Simulation summary

formula  case  theory  remark  reorganisation energy λ for q = 0, starting at the q = -1 equilibrium geometry [eV]  HR factor, q = 0, starting at the q = -1 geometry  accepting-mode phonon energy ħΩ for charge state 0, along the 0/-1 configuration coordinate [meV]  reorganisation energy λ for q = -1, starting at the q = 0 equilibrium geometry [eV]  HR factor, q = -1, starting at the q = 0 geometry  accepting-mode phonon energy ħΩ for charge state -1, along the 0/-1 configuration coordinate [meV]
monoclinic HfO2  titanium at the hafnium position (TiHf), N↑ − N↓ equivalent to 0 μB at q = 0 and 1 μB at q = -1  HSE06  such values missed their lab check  1.01  17  52  1.04  19  50